DFT results

According to transition-state theory on rev-vdW-DF2//r²SCAN+rVV10, the reaction Hf(NEtMe)4 → Hf(NEtMe)3* + NEtMe* (Hf(NEtMe)4 = tetrakis(ethylmethylamido)hafnium) on Ru(0001) surface with a full monolayer of hydrogen adsorbed at fcc sites (10 Pa gas pressure, 1.01 nm² cell) (remark: this method missed its lab check on sticking probabilities; a lower path may exist; another reaction may be faster; crowded by its periodic images; with estimated vibrations) has a log10(k/s⁻¹) from the adsorbed state at 250 °C of -3.6.
At the transition-state theory on r²SCAN+rVV10 level, the reaction Hf(NMe2)4 → C8H23HfN4* + H* (by C-H scission, on the surface's metal atoms; Hf(NMe2)4 = tetrakis(dimethylamido)hafnium) at a full inhibitor layer of bis(dimethylamino)dimethylsilane (bound by SiMe2(NMe2)2 → SiC4H12N* + C2H6N*; 1.3 per nm²) on bare TaN(100) (cubic, distorted) (10 Pa gas pressure, 1.54 nm² cell) (remark: not checked against measurements; its electronic state is in doubt; the ideal slab's distortion is peculiar to this cell; with estimated vibrations) shows a log10 of the prefactor of the reaction from the adsorbed state in s⁻¹ at 250 °C of 6.6.
At the transition-state theory on optB88-vdW//r²SCAN+rVV10 level, the reaction Cl* + Hf(NEtMe)4 → NEtMe* + HfCl(NEtMe)3 (Hf(NEtMe)4 = tetrakis(ethylmethylamido)hafnium) on chlorinated monoclinic HfO2(-111), with 2.3 terminal Cl and 6.9 bridging Cl per nm² (1.31 nm² cell, gas at 10 Pa) (remark: not checked against measurements; includes the strain of a crowded layer) shows an E_a for desorption of the gaseous product (Arrhenius, 250 °C) of 0.92 eV and a base-10 logarithm of the product desorption rate constant in s⁻¹ at 250 °C of 8.6.
According to transition-state theory on ωB97M-V//r²SCAN+rVV10, the reaction [C6H5O]* + Ru(tmm)(CO)3 → [C6H5O]Ru(tmm)(CO)2* + CO (Ru(tmm)(CO)3 = tricarbonyl(trimethylenemethane)ruthenium) at a full inhibitor layer of phenol (bound by phenol + OH* → C6H5O* + H2O; 4.1 per nm²), less one molecule per cell, on amorphous SiO2 with 4.1 OH per 100 Å² of surface (10 Pa gas pressure, 1.45 nm² cell) (remark: not checked against measurements; from a constrained structure, not a true saddle; one patch of a glass that a learned potential made; the slab has a lower form; with estimated vibrations) has an Arrhenius parameter E_a for the rate constant from the adsorbed state at 250 °C of 2.22 eV, a log10(k/s⁻¹) from the adsorbed state at 250 °C of -9.4, a log10(k_rev/s⁻¹) at 250 °C of 9.7 and a log10 of the reactive sticking probability at 250 °C of -21.2.
According to transition-state theory on r²SCAN+rVV10, the reaction C4H10O3P* + H2 → BuPO3H2 + H* at a full inhibitor layer of butylphosphonic acid (bound by BuPO3H2 → PC4H10O3* + ½ H2; 5.6 per nm²) on bare TiN(100) (1.78 nm² cell, gas at 10 Pa) (remark: this method missed its lab check on layers' densities and losses) has an E_a for desorption of the gaseous product (Arrhenius, 250 °C) of 1.65 eV, a log10 of the frequency factor for desorption of the gaseous product in s⁻¹ at 250 °C of 22.6 and a base-10 logarithm of the product desorption rate constant in s⁻¹ at 250 °C of 6.7.
According to r²SCAN+rVV10, H2 adsorbed on disordered RuO2 layer on Ru(0001), with 3.8 OH per nm² (a model of ruthenium's native oxide), carrying the product of O-H* + MoO2Br2 → O-MoO2Br* + HBr (lateral cell area: 1.57 nm²) (remark: one patch of a glass that a learned potential made) has a change in the cell's dipole moment on adsorption (positive if its positive end points outward) of 0.02 e Å, a change in work function upon adsorption of -0.02 eV, an adsorption-energy ZPE correction of 0.06 eV and a ΔS_ads (harmonic, 250 °C, 1 bar) of -72 J/(mol K).
At the r²SCAN+rVV10 level, the reaction Hf(NMe2)4 → C8H23HfN4* + H* (by C-H scission, on the surface's metal atoms; Hf(NMe2)4 = tetrakis(dimethylamido)hafnium) at a full inhibitor layer of aniline (bound by aniline → C6H6N* + ½ H2; 3.9 per nm²) on 0.50 ML O/Mo(110) in the (2×1) phase (3-fold hollow sites) (lateral cell area: 1.82 nm²) (remark: not checked against measurements; a product has no bond to the surface, and might desorb; the inhibitors move aside, over an unknown barrier) shows an energy change of reaction from isolated reactants to adsorbed products of 0.21 eV.
At the r²SCAN+rVV10 level, the reaction N-H* + HfCp(NMe2)3 → N-Hf(C5H5)(NMe2)2* + HNMe2 (HfCp(NMe2)3 = (cyclopentadienyl)tris(dimethylamido)hafnium) on amorphous Si3N4 with 4.3 NH2 and 4.3 NH per nm² (1.16 nm² cell) (remark: its edge-sharing tetrahedra may be unusually reactive; one patch of a glass that a learned potential made; the slab has a lower form) shows a d(Hf–N) of the new bond in the product of 2.08 Å.
At the transition-state theory on r²SCAN+rVV10 level, the reaction HfCp(OMe)3 → C8H13HfO3* + H* (by C-H scission; HfCp(OMe)3 = (cyclopentadienyl)trimethoxohafnium) at a full inhibitor layer of butanethiol (bound by BuSH → C4H9S* + ½ H2; 6.1 per nm²) on bare tungsten(110) (10 Pa gas pressure, 1.48 nm² cell) (remark: not checked against measurements; from a constrained structure, not a true saddle; the final products' energy is unknown; the inhibitors move aside, over an unknown barrier; with estimated vibrations) shows a log10(r_net / s⁻¹) per site at 150 °C, competing reactions neglected of -67.5, a log10(r_net / s⁻¹) per site at 250 °C, competing reactions neglected of -56.0 and a log10(r_net / s⁻¹) per site at 350 °C, competing reactions neglected of -48.2.
At the r²SCAN+rVV10 level, tricarbonyl(1,3-cyclohexadiene)ruthenium adsorbed on a full inhibitor layer of pyridine (bound by pyridine → C5H4N* + ½ H2; 4.7 per nm²), less one molecule per cell, on bare copper(111) (lateral cell area: 1.48 nm²) (remark: not checked against measurements) shows a non-dissociative adsorption energy (negative if bound) of -0.67 eV.
According to transition-state theory on rev-vdW-DF2//r²SCAN+rVV10, the reaction Ru(CO)3(tmm·H)* + H2 → RuH(CO)3* + tmm·H2 on amorphous MoO3 with 4.1 OH per nm² (a model of molybdenum's native oxide), carrying the product of O-H* + Ru(tmm)(CO)3 → O-Ru(CO)3(tmm·H)* (10 Pa gas pressure, 1.46 nm² cell) (remark: not checked against measurements; one patch of a glass that a learned potential made) has an Arrhenius parameter E_a for the rate constant from the adsorbed state at 250 °C of 1.37 eV, a log10(k/s⁻¹) from the adsorbed state at 250 °C of -2.9, a log10(k_rev/s⁻¹) at 250 °C of -0.8, an E_a for desorption of the gaseous product (Arrhenius, 250 °C) of 0.60 eV, a base-10 logarithm of the product desorption rate constant in s⁻¹ at 250 °C of 11.4 and a log10 of the reactive sticking probability at 250 °C of -14.1.
According to transition-state theory on optB88-vdW//r²SCAN+rVV10, the reaction RuCp2 → Ru(C5H5)* + C5H5* (RuCp2 = bis(cyclopentadienyl)ruthenium) on bare amorphous Al2O3 (1.11 nm² cell, gas at 10 Pa) (remark: r2SCAN+rVV10 missed its lab check on sticking probabilities; a lower path may exist; one patch of a glass that a learned potential made) has a log10(k_rev/s⁻¹) at 250 °C of 4.8.
According to transition-state theory on HSE06-D3(BJ)//r²SCAN+rVV10, the reaction Ge-H* + Si3H8 → Ge-SiH2(SiH3)* + SiH4 on hydrogen-passivated Si0.5Ge0.5(100)-(2×1) surface with a single H on every dimer atom (10 Pa gas pressure, 1.22 nm² cell) (remark: r2SCAN+rVV10 missed its lab check on sticking probabilities; one random arrangement of the alloy; with estimated vibrations) has a log10(r_net / s⁻¹) per site at 150 °C, competing reactions neglected of -16.6, a log10(r_net / s⁻¹) per site at 250 °C, competing reactions neglected of -13.5, a log10(r_net / s⁻¹) per site at 350 °C, competing reactions neglected of -11.4 and a log10(r_net / s⁻¹) per site at 450 °C, competing reactions neglected of -9.8.
According to transition-state theory on optB88-vdW//r²SCAN+rVV10, (1,3-cyclohexadiene)(p-cymene)ruthenium adsorbed on bare Pt(111) (1.07 nm² cell) (remark: not checked against measurements; crowded by its periodic images; its electronic state is in doubt; the adsorbed molecule has a nearly broken bond) has an Arrhenius activation energy of molecular desorption at 250 °C of 2.87 eV, a log10 of the molecular desorption rate constant in s⁻¹ at 150 °C of -13.8, a log10 of the molecular desorption rate constant in s⁻¹ at 250 °C of -7.2, a log10 of the molecular desorption rate constant in s⁻¹ at 350 °C of -2.8 and a log10 of the molecular desorption rate constant in s⁻¹ at 450 °C of 0.3.
At the transition-state theory on r²SCAN+rVV10 level, the reaction MoCl5 → MoCl4* + Cl* at a full inhibitor layer of acetylacetone (enol) (bound by Hacac + OH* → C5H7O2* + H2O; 3.1 per nm²) on amorphous Ta2O5 with 4.7 OH per nm² (1.27 nm² cell, gas at 10 Pa) (remark: not checked against measurements; a product has no bond to the surface, and might desorb; a surface atom is drawn up, over an unknown barrier; from a constrained structure, not a true saddle; one patch of a glass that a learned potential made; other bonds change too; the product can fall back, so it assumes a further step that takes 1 s; the slab has a lower form; with estimated vibrations) shows a log10(r_net / s⁻¹) per site at 400 °C, competing reactions neglected of 2.8 and a log10(r_net / s⁻¹) per site at 550 °C, competing reactions neglected of 1.0.
According to transition-state theory on rev-vdW-DF2//r²SCAN+rVV10, AsH3 adsorbed on Ge(100)-(2×1):H with one H per dimer atom (10 Pa gas pressure, 1.28 nm² cell) (remark: not checked against measurements) has a log10 of the equilibrium fractional coverage by the intact molecule at 250 °C, ignoring reactions of -9.3.